First-principles data

Crystal, System, Theory, Remark, Fermi-referenced W 4f7/2 XPS binding energy calibrated to a single measured peak [eV], W 4f7/2 chemical shift referenced to the substrate's own W 4f7/2 line [eV]
W(110) (clean surface), "surface W atom (bonded to 10 W, and to C of the adsorbate; level with the adsorbate-free surface's top heavy atom) beside reacted SiMe2(NMe2)2 (split into C5H15N2Si (on W) and CH3 (on W)), at a coverage of 0.88/nm²", RPBE ΔSCF on r2SCAN+rVV10 geometries, "its lab check passed, but had no case like this; other products may be lower", 31.19, -0.20